Calculated properties

Sr4Ti3O10 (space group I4/mmm) by HSE06 → theoretical lowest direct bandgap 3.73 eV, crystal density 5.10 g/cm³, formation energy ΔE_cp relative to the most competing phases -1 meV per atom
InGeSe3 (space group P-31m, no. 162) by HSE06 → theoretical lowest direct bandgap 1.82 eV
Li2SiOS2 (space group Cmc21, no. 36) by HSE06+D3 → theoretical lowest direct bandgap 5.01 eV, crystal density 2.18 g/cm³, formation energy ΔE_cp relative to the most competing phases 35 meV per atom
PbBiVO5 (space group C2/m) by HSE06 → theoretical lowest direct bandgap 3.93 eV
GaVO4 (gallium vanadate) (space group Cmcm, no. 63) by HSE06 → theoretical lowest direct bandgap 4.84 eV
calcium zirconium oxide (Ca2ZrO4) (space group Pbam, no. 55) by r2SCAN+rVV10 → theoretical lowest direct bandgap 4.33 eV
Bi2LuO4Cl (space group P4/mmm, no. 123) by HSE06 → theoretical lowest direct bandgap 2.66 eV
dysprosium magnesium chromium sulfide (DyMg2Cr3S8) (space group R-3m, no. 166) by HSE06 (remark: 4f levels left out) → theoretical lowest direct bandgap 2.69 eV
LiC2O2 (space group C2/m, no. 12) by HSE06 → theoretical lowest direct bandgap 4.03 eV
chalcopyrite lithium indium diselenide by HSE06 → theoretical lowest direct bandgap 2.58 eV, theoretical band-gap energy (incl. SOC) 2.46 eV, crystal density 4.41 g/cm³, formation energy ΔE_cp relative to the most competing phases -83 meV per atom; vs measured: LiInSe2 (Pna21): band gap = 2.85 eV; LiInSe2 (orthorhombic, Pna21): density = 4.47 g/cm³
Zn2PbSiP4 (space group I-4) by HSE06 → theoretical lowest direct bandgap 1.50 eV, theoretical band-gap energy (incl. SOC) 0.97 eV
potassium lead selenide (K6PbSe4) (space group P63mc, no. 186) by HSE06 → theoretical lowest direct bandgap 2.47 eV, theoretical band-gap energy (incl. SOC) 2.26 eV
sodium indium aluminum telluride (Na2InAlTe4) (space group I-42m, no. 121) by HSE06 → theoretical lowest direct bandgap 1.77 eV, crystal density 4.77 g/cm³, formation energy ΔE_cp relative to the most competing phases 18 meV per atom
GeTe2 (germanium ditelluride) (space group P21/c, no. 14) by HSE06 → theoretical lowest direct bandgap 0.90 eV
magnesium mercury telluride (MgHgTe2) (space group P-4m2, no. 115) by HSE06 → theoretical lowest direct bandgap 1.36 eV, crystal density 5.77 g/cm³, formation energy ΔE_cp relative to the most competing phases 11 meV per atom
HfGe2O6 (space group C2/c) by HSE06 → theoretical lowest direct bandgap 5.96 eV
copper magnesium aluminum telluride (CuMg2AlTe4) (space group I-42m, no. 121) by HSE06 → theoretical lowest direct bandgap 2.54 eV
Ga2SiS (space group I-42d) by r2SCANh → theoretical lowest direct bandgap 2.41 eV, theoretical band-gap energy (incl. SOC) 2.18 eV, crystal density 3.87 g/cm³, formation energy ΔE_cp relative to the most competing phases 50 meV per atom
MgSbF5 (space group C2/c, no. 15) by HSE06 → theoretical lowest direct bandgap 5.91 eV